DFT results

HISS run on Si4CSn3 in Cm (remark: doubtful) finished: electronic DOS in a window of about ±0.4 eV centered on the Fermi energy = 0.228 states/eV per atom
WC run on WPO5 in C2/c, Cl substituting for O (site 2 of 3), 1 in 20 finished: electronic DOS in a window of about ±0.4 eV centered on the Fermi energy = 0.419 states/eV per atom
HSEsol run on Sc3ZrO in Cm, neutral O vacancy (next to 5 Sc and 1 Zr), 30-atom cell finished: electronic DOS in a window of about ±0.4 eV centered on the Fermi energy = 0.806 states/eV per atom
r²SCAN+SOC run on Zr2NbSb in P4/mmm finished: electronic DOS in a window of about ±0.4 eV centered on the Fermi energy = 0.636 states/eV per atom
r²SCAN-L run on A15 Cr3Rh, substitutional nickel impurity at the rhodium site, 1 of 8 replaced finished: electronic DOS in a window of about ±0.4 eV centered on the Fermi energy = 1.430 states/eV per atom
r2SCAN run on ScRu2P2 in I4/mmm, neutral ruthenium vacancy, supercell of 25 atoms finished: electronic DOS in a window of about ±0.4 eV centered on the Fermi energy = 0.400 states/eV per atom
r²SCAN+SOC run on Ag4GeSb3Te8 in R-3m, neutral silver vacancy (site 1 of 2), supercell of 32 atoms finished: electronic DOS in a window of about ±0.4 eV centered on the Fermi energy = 0.327 states/eV per atom
r2SCAN run on Zr4VCN4 in P1, neutral zirconium vacancy (site 1 of 4), supercell of 30 atoms finished: electronic DOS in a window of about ±0.4 eV centered on the Fermi energy = 0.326 states/eV per atom
PBEsol run on Au3In in Fmmm finished: electronic DOS in a window of about ±0.4 eV centered on the Fermi energy = 0.306 states/eV per atom
r²SCAN+D3(BJ) run on ordered Sn0.5Ge0.25Si0.25 in Pm finished: electronic DOS in a window of about ±0.4 eV centered on the Fermi energy = 0.061 states/eV per atom
PBEsol run on Nb3B4 in C2/m, substitutional silver impurity at the niobium site (12-fold site), 1 of 15 replaced finished: electronic DOS in a window of about ±0.4 eV centered on the Fermi energy = 0.244 states/eV per atom
r2SCAN run on Pd2ZnIn in P4/mmm finished: electronic DOS in a window of about ±0.4 eV centered on the Fermi energy = 0.364 states/eV per atom
PBEsol run on Ta6NiGe2 in P-62m (remark: doubtful: the average over energy may be far from the value at the Fermi level itself, and can even change the other way) finished: electronic DOS in a window of about ±0.4 eV centered on the Fermi energy = 0.601 states/eV per atom
HSE06 run on Sn4Ge3 in P1, neutral germanium vacancy (site 6 of 6), supercell of 28 atoms finished: electronic DOS in a window of about ±0.4 eV centered on the Fermi energy = 0.229 states/eV per atom
r2SCAN run on Mg4PdZn2 in R-3m, Mn substituting for Mg (7-fold site), 1 in 16 finished: electronic DOS in a window of about ±0.4 eV centered on the Fermi energy = 0.330 states/eV per atom, spin polarization P close to the Fermi level = -7.36 %, net spin magnetization integrated over the cell = 4.186 Bohr magnetons, largest atomic spin magnetic moment = 4.210 Bohr magnetons
LAK run on ZrNbV4 in F-43m, substitutional scandium impurity at the zirconium site, 1 of 4 replaced finished: electronic DOS in a window of about ±0.4 eV centered on the Fermi energy = 1.740 states/eV per atom
r²SCAN+rVV10 run on Zr3NbS8 in R-3m finished: electronic DOS in a window of about ±0.4 eV centered on the Fermi energy = 0.331 states/eV per atom
r²SCAN+rVV10 run on L10 VIr in P4/mmm, Al substituting for Ir, 1 in 16 finished: electronic DOS in a window of about ±0.4 eV centered on the Fermi energy = 0.880 states/eV per atom
r2SCAN run on BaGa4Al3 in P4/mmm, Zn substituting for Al (8-fold site), 1 in 12 finished: electronic DOS in a window of about ±0.4 eV centered on the Fermi energy = 0.263 states/eV per atom
TPSS run on tetragonal PbVO3, substitutional nitrogen impurity at the oxygen site (1-fold site), doped with 4.17% nitrogen finished: electronic DOS in a window of about ±0.4 eV centered on the Fermi energy = 0.191 states/eV per atom, spin polarization P close to the Fermi level = 86.71 %, net spin magnetization integrated over the cell = 7.003 Bohr magnetons, largest atomic spin magnetic moment = 0.942 Bohr magnetons
r2SCAN run on WNi3Pt3Cu5 in Cm (remark: doubtful: the average over energy may be far from the value at the Fermi level itself, and can even change the other way) finished: electronic DOS in a window of about ±0.4 eV centered on the Fermi energy = 0.545 states/eV per atom
PBEsol run on CoAuCuSn3 in P-3m1 finished: electronic DOS in a window of about ±0.4 eV centered on the Fermi energy = 0.508 states/eV per atom
r2SCAN run on TiNb2Al2 in P4/mbm, substitutional hafnium impurity at the titanium site, 1 of 6 replaced finished: electronic DOS in a window of about ±0.4 eV centered on the Fermi energy = 0.704 states/eV per atom
PBEsol run on Y4ScSe7 in Cm, substitutional phosphorus impurity at the selenium site (site 5 of 7), 1 of 21 replaced finished: electronic DOS in a window of about ±0.4 eV centered on the Fermi energy = 0.176 states/eV per atom
r2SCAN run on La3YSn4 in Cm finished: electronic DOS in a window of about ±0.4 eV centered on the Fermi energy = 0.675 states/eV per atom, Hill-averaged shear modulus GH = 32.70 GPa, aggregate Young's modulus Y (VRH) = 83.28 GPa, mixing energy relative to LaSn and YSn in the Cmcm structure = 17.91 meV atom⁻¹, Hill-averaged Poisson ratio = 0.273, longitudinal sound speed in the polycrystalline material = 4.005 km/s
optB88-vdW run on NbSe2 in P6_3/mmc, substitutional silicon impurity at the selenium site (site 2 of 2), 1 of 32 replaced finished: electronic DOS in a window of about ±0.4 eV centered on the Fermi energy = 0.581 states/eV per atom
HSE06 run on ordered Sn0.4Ge0.2Si0.4 in C2/m, substitutional antimony impurity at the germanium site, 1 of 6 replaced (remark: doubtful) finished: electronic DOS in a window of about ±0.4 eV centered on the Fermi energy = 0.262 states/eV per atom
r²SCAN+D3(BJ)-ATM+SOC run on Ti2VGe2 in P4/mbm, neutral titanium antisite on the germanium site, supercell of 30 atoms finished: electronic DOS in a window of about ±0.4 eV centered on the Fermi energy = 0.657 states/eV per atom
PBEsol run on Hf10In3Sb3 in P-62m finished: electronic DOS in a window of about ±0.4 eV centered on the Fermi energy = 0.636 states/eV per atom
LAK run on TiCoPtAl in I-4m2 finished: electronic DOS in a window of about ±0.4 eV centered on the Fermi energy = 0.459 states/eV per atom
r²SCAN+SOC run on NbMo7 in P4/mmm, substitutional vanadium impurity at the niobium site, 1 of 4 replaced finished: electronic DOS in a window of about ±0.4 eV centered on the Fermi energy = 0.509 states/eV per atom
PBEsol run on Ta5VCN5 in P3m1, neutral tantalum vacancy (site 2 of 5), supercell of 48 atoms finished: electronic DOS in a window of about ±0.4 eV centered on the Fermi energy = 0.301 states/eV per atom